Simulation summary

* Ag1 Pd5 (C2/m), -2% (001) biaxial strain: r²SCAN+D3(BJ)-ATM mean atomic volume 14.8 Å^3/atom
* Al4AsSb3 (Fmm2): r2SCAN mean atomic volume 27.7 Å^3/atom
* Mn1 Rh4 Ti5 (P4/mmm): PBEsol mean atomic volume 14.1 Å^3/atom
* Rh2 Sc1 Te2 Yb1 (P-4m2), -1% (001) biaxial strain: PBEsol mean atomic volume 20.7 Å^3/atom